| formula | space group | case | method | remark | result | measured |
|---|---|---|---|---|---|---|
| trigonal SnSi2Ge3 | P3m1 | (11-20) facet, 8.1 Å film, hydrogen-capped | r²SCAN | - | electron affinity (EA) 3.27 eV | - |
| rutile TiO2 | - | - | GGA-PBE | - | calculated largest Eg near the Fermi energy 1.936 eV; calculated HOMO-LUMO energy gap ΔEHL 1.936 eV | band gap 3.0 eV (rutile) |
| orthorhombic BiAgOCl2 | Cmcm | 2D sheet, 1 layer | HSE06@PBE | - | E_vac − E_VBM 6.04 eV | - |
| cubic CoFe3Ti4 | Im-3m | - | GGA-PBEsol | - | E_f -0.46 eV/atom | - |
| InGaO2 | R3m | sheet, 2 layers | HSE06@PBE | - | calculated bandgap 0.81 eV | - |
| monoclinic Cd2P3I | C2/c | (001) facet, 7.4 Å film | PET-OMAD-S+D3(BJ) (machine-learned potential) | - | E_surf 0.99 J/m² | - |
| trigonal CSi3 | P3m1 | - | GGA-PBE | - | average volume per atom 14.9 Å3/atom | - |
| pyrite-type ZnSe2 | Pa-3 | neutral Zn vacancy, 24-atom cell, Zn-rich | DFT-LDA | doubtful: it includes the strain energy of another functional's geometry | ΔEf 1.92 eV | - |
| Pt3NiSi4 | Pmc21 | - | MACE-MPA-0 (machine-learned potential) | - | average volume per atom 14.5 Å3/atom | - |
| monoclinic Ge4SSe3 | Pm | - | rVV10 | - | bulk elastic modulus 28 GPa | - |
| cubic NiBe4Si | F-43m | Va_Be^{0} defect, 24-atom cell | GGA-PBE | doubtful | average DOS within approximately ±0.4 eV of the Fermi level 0.255 states/eV per atom | - |
| rhombohedral Sn2CuPd | R3 | - | r²SCAN | - | average volume per atom 19.5 Å3/atom | - |
| monoclinic Ga2InSc3N6 | C2/m | - | GGA-PBEsol | - | Hill-averaged shear modulus GH 106.9 GPa; Hill Young's modulus EH 274.1 GPa; max. Γ phonon freq. (computed cell) 635.9 1/cm; excess enthalpy over a mechanical mixture of R-3m ScInN2 and R-3m ScGaN2 22.08 meV per atom; polycrystalline Poisson's ratio ν (Hill average) 0.282; longitudinal sound speed in the polycrystalline material 7.623 km s⁻¹ | - |
| WCoB | Pnma | (001) surface, 6.6 Å film | GGA-PBEsol | - | E_surf 4.33 J/m² | - |
| MgCdZn8Se10 | Pm | - | GGA-PBEsol | - | mass density 5.185 g/cm3; average nearest-neighbor distance ⟨dNN⟩ 2.449 Å; unit cell dimension a 6.962 Å; unit-cell edge length b 4.033 Å; cell length c 16.69 Å; β (conventional cell) 97.90 degrees | - |
| cubic GaIn3P4 | P-43m | - | PET-OMat-S (machine-learned potential) | - | excess enthalpy over a mechanical mixture of F-43m GaP and F-43m InP 14.27 meV per atom | - |
| orthorhombic PbGeSSe | Pmn21 | (100) facet, 8.0 Å film | DFT-LDA | doubtful: it includes the strain energy of another functional's geometry | E_surf 0.37 J/m² | - |
| rhombohedral AlInPSb | R3m | (11-20) facet, 8.4 Å film | RPBE | - | electron affinity (EA) 3.73 eV | - |
| Ga4SSe3 | Cm | - | PET-OMat-S+D3(BJ) (machine-learned potential) | - | E_f -0.59 eV/atom | - |
| LiScS2 | P-6m2 | (11-20) surface, 8.7 Å film | GGA-PBE | - | calculated direct band gap 1.692 eV | - |
| monoclinic TaAlTe4 | P2/m | 2D sheet, 1 layer | PBE+D3(BJ) | - | cleaving energy 0.50 J/m² | - |
| InGaN2 | P-4m2 | - | GFN1-xTB (tight binding) | - | Hill-averaged shear modulus GH 39.82 GPa; Hill Young's modulus EH 103.7 GPa; excess enthalpy over a mechanical mixture of F-43m GaN and F-43m InN -63.30 meV per atom; polycrystalline Poisson's ratio ν (Hill average) 0.302; longitudinal sound speed in the polycrystalline material 4.860 km s⁻¹; speed of sound (shear waves, polycrystal) 2.587 km s⁻¹ | - |
| chalcopyrite MgGeAs2 | - | - | r²SCAN | - | max. Γ phonon freq. (computed cell) 294.3 1/cm | - |
| hexagonal LiNa3S4 | P-6m2 | - | DFT-LDA | - | calculated bandgap 0.98 eV | - |